According to hybrid DFT (HSE06), a vanadium-on-yttrium substitution in YAG (yttrium aluminum garnet) (remark: less sure for a partly filled d or f shell; the host's gap may be too narrow; this method missed its lab check) has a charge-state transition level (+2/+1) referenced to the VBM of 0.75 eV, a charge-state transition level (+2/+1) under the CBM of 5.53 eV, a charge-state transition level (+1/0) referenced to the VBM of 1.82 eV, a charge-state transition level (+1/0) under the CBM of 4.46 eV, a charge-state transition level (0/-1) referenced to the VBM of 4.41 eV and a charge-state transition level (0/-1) under the CBM of 1.87 eV.

At the DFT (r2SCAN) level, N on O's site next to a vacancy of O in ZrSiO4 in I41/amd (in its lowest form at each charge) (remark: the spin is unsure; the pair may not be bound; its two charges lie on unlike sites or axes; one charge would lose its carrier to a band; not checked against measurements) shows a charge-state transition level (-1/-3) referenced to the VBM of 5.45 eV, a linear pressure coefficient of ε(-1/-3) − E_VBM of 20 meV/GPa and a shift per unit pressure of the (-1/-3) trap depth measured from the conduction band edge, EC − ET of 7 meV/GPa.

At the DD-PBE0 on r2SCAN geometries level, Mn interstitial in a-Al2O3 (ensemble mean over amorphous models, lowest-energy site in each) (remark: not checked against measurements; a learned potential made the glass) shows a charge-state transition level (+3/+2) referenced to the VBM of 1.90 eV.

At the DD-r2SCAN level, the point defect Cd_{Zr} in monoclinic zirconium dioxide in P21/c, No. 14 (overall spin moment 2 μB when the defect charge is +2, 1 μB when it is +1) (remark: the same atoms are lower as another defect; the host itself traps this carrier about as well) shows a charge-state transition level (+2/+1) referenced to the VBM of 0.77 eV and a charge-state transition level (+2/+1) under the CBM of 5.24 eV.

According to DD-RSH-CAM, interstitial Mo in rhombohedral BaTiO3 in R3m (remark: a lower state may be missing; less sure for a partly filled d or f shell; an unsure finite-size correction; a charge may not be stable; the guest may have taken a host atom's site; this method missed its lab check) has a charge-state transition level (+6/+5) referenced to the VBM of 2.49 eV and a charge-state transition level (+6/+5) under the CBM of 2.70 eV.

At the r2SCAN with HSE06 band edges level, the point defect B_{O} in rhombohedral perovskite LAO (remark: r2SCAN misplaces the host's 4f levels; an unsure finite-size correction; the host's gap may be too narrow) shows a charge-state transition level (+5/+3) referenced to the VBM of 2.92 eV and a charge-state transition level (+5/+3) under the CBM of 2.40 eV.

According to DD-r2SCAN, a vanadium-on-yttrium substitution in cubic yttria (lowest-energy configuration for each charge state) (remark: its two charges lie on unlike sites or axes; not checked against measurements) has a charge-state transition level (+1/0) referenced to the VBM of 2.96 eV, a linear pressure coefficient of ε(+1/0) − E_VBM of 17 meV/GPa and a shift per unit pressure of the (+1/0) trap depth measured from the conduction band edge, EC − ET of 12 meV/GPa.

At the HSE06 on r2SCAN geometries level, In interstitial in a-Ta3N5 (ensemble mean over amorphous models, lowest-energy site in each) (remark: not checked against measurements; a learned potential made the glass; charge or spin leaves the guest in some cells; a charge between them is left out, as it didn't stay on the guest) shows a charge-state transition level (+3/+1) referenced to the VBM of 1.81 eV.

At the r2SCAN with HSE06 band edges level, the point defect As_{i} in ordered Ga0.25Al0.75P in P-43m, No. 215 (alloy with ordered site occupancies) (remark: a lower state may be missing) shows a charge-state transition level (+1/-1) referenced to the VBM of 1.54 eV and a charge-state transition level (+1/-1) under the CBM of 0.77 eV.

According to HISS, interstitial B in BN in F-43m (net spin 1 μB at charge +2 and 0 μB at charge +1) (remark: one charge is never the lowest (negative U); this method missed its lab check) has a charge-state transition level (+2/+1) referenced to the VBM of 1.46 eV and a charge-state transition level (+2/+1) under the CBM of 5.19 eV.

According to hybrid DFT (HSE06), the point defect Pt_{Ti} in tetragonal STO in I4/mcm, No. 140 (overall spin moment 0 μB when the defect charge is 0, 1 μB when it is -1) (remark: depends on the cell's size; may include a distortion of the host itself) has a charge-state transition level (0/-1) referenced to the VBM of 3.27 eV and a charge-state transition level (0/-1) under the CBM of 0.08 eV.

According to DD-RSH-CAM, the point defect C_{Hf} in CdI2-type hafnium disulphide (remark: a charge may not be stable) has a charge-state transition level (0/-1) referenced to the VBM of 1.68 eV, a charge-state transition level (0/-1) under the CBM of 0.39 eV, a charge-state transition level (-1/-2) referenced to the VBM of 1.69 eV and a charge-state transition level (-1/-2) under the CBM of 0.37 eV.

At the DFT (r2SCAN) level, Si_{C}-F_{i} in 4H-silicon carbide (lowest-energy configuration for each charge state) (remark: its two charges lie on unlike sites or axes; not checked against measurements) shows a charge-state transition level (+1/-1) referenced to the VBM of 1.14 eV, a linear pressure coefficient of ε(+1/-1) − E_VBM of 4 meV/GPa and a shift per unit pressure of the (+1/-1) trap depth measured from the conduction band edge, EC − ET of -2 meV/GPa.

At the DFT (r2SCAN) level, B on Si's site in HfSiO4 in I41/amd (net spin 1 μB at charge 0 and 0 μB at charge -1) (remark: this method missed its lab check) shows a charge-state transition level (0/-1) referenced to the VBM of 0.53 eV and a charge-state transition level (0/-1) under the CBM of 5.47 eV.

At the DFT (r2SCAN) level, N-doped amorphous Ga-Zn-O (one N_O, Ga:Zn = 2:1) (where the removed O had bonds to Ga (1.94 and 2.13 Å) and Zn (1.97 and 1.98 Å)) (remark: a learned potential made the glass; not checked against measurements, and a related check on crystals missed; one site in one model; includes a lasting rearrangement of the glass) shows a charge-state transition level (+1/-1) referenced to the VBM of 0.44 eV.

At the hybrid DFT (HSE06) level, F on O's site next to a vacancy of Zn in wurtzite ZnO in P63mc (net spin 2 μB at charge +1 and 1 μB at charge 0) shows a charge-state transition level (+1/0) referenced to the VBM of 0.37 eV and a charge-state transition level (+1/0) under the CBM of 2.17 eV.

At the r2SCAN+rVV10 with HSE06 band edges level, the point defect Si_{i} in ordered AlSb0.5As0.5 in P-4m2, No. 115 (alloy with ordered site occupancies) (remark: a lower state may be missing; spin-orbit coupling matters here, and is left out) shows a charge-state transition level (+2/0) referenced to the VBM of 0.92 eV and a charge-state transition level (+2/0) under the CBM of 0.42 eV.

According to r2SCAN with HSE06 band edges, the point defect Ni_{Ga} in ordered Ga0.875Al0.125As in F-43m, No. 216 (chemically ordered alloy, 4a site, 4 As neighbors, mean bond length 2.46 Å) (remark: spin-orbit coupling matters here, and is left out; less sure for a partly filled d or f shell; this method missed its lab check) has a charge-state transition level (0/-1) referenced to the VBM of 0.51 eV and a charge-state transition level (0/-1) under the CBM of 0.98 eV.

According to hybrid DFT (HSE06), interstitial P in zinc-blende InP in F-43m (net spin 0 μB at charge +3 and 1 μB at charge +2) (remark: one charge is never the lowest (negative U)) has a charge-state transition level (+3/+2) referenced to the VBM of 0.25 eV and a charge-state transition level (+3/+2) under the CBM of 1.10 eV.

At the DFT (r2SCAN) level, Mg_{In}-V_{In} in bixbyite indium(III) oxide in Ia-3, No. 206 (In sites with 6 O ligands, mean bond length 2.18 Å, and 6 O ligands, mean bond length 2.19 Å, net spin moment 0 μB when the charge is -2 and 1 μB when it is -3, metastable geometry at charge -2) (remark: one charge is never the lowest (negative U); the pair isn't bound at some charges; this method missed its lab check) shows a charge-state transition level (-2/-3) referenced to the VBM of 1.24 eV and a charge-state transition level (-2/-3) under the CBM of 0.43 eV.

According to DD-r2SCAN, Al_{Ga}-O_{i} in IGZO (InGaZnO4) in P2/m, No. 10 (ordered-cation model, N↑ − N↓ equivalent to 1 μB at q = -1 and 0 μB at q = -2, q = -2 not in its lowest-energy configuration but a metastable one) (remark: one charge is never the lowest (negative U); the pair isn't bound at some charges) has a charge-state transition level (-1/-2) referenced to the VBM of 3.01 eV and a charge-state transition level (-1/-2) under the CBM of 1.08 eV.

According to DFT (r2SCAN), Zr_{Al}-N_{i} in w-aluminum nitride (lowest-energy configuration for each charge state) (remark: not checked against measurements) has a charge-state transition level (0/-2) referenced to the VBM of 3.76 eV, a linear pressure coefficient of ε(0/-2) − E_VBM of 0 meV/GPa and a shift per unit pressure of the (0/-2) trap depth measured from the conduction band edge, EC − ET of 42 meV/GPa.

According to DFT (r2SCAN), interstitial Ta in alpha-Al2O3 in R-3c (in its lowest form at each charge) (remark: the same atoms are lower as another defect; a doubtful state; not checked against measurements) has a charge-state transition level (+4/+3) referenced to the VBM of 3.04 eV, a linear pressure coefficient of ε(+4/+3) − E_VBM of 3 meV/GPa and a shift per unit pressure of the (+4/+3) trap depth measured from the conduction band edge, EC − ET of 47 meV/GPa.

According to DD-r2SCAN, the point defect V_{Mg} in B1 magnesia (overall spin moment 2 μB when the defect charge is 0, 1 μB when it is -1) has a charge-state transition level (0/-1) referenced to the VBM of 1.90 eV and a charge-state transition level (0/-1) under the CBM of 6.73 eV.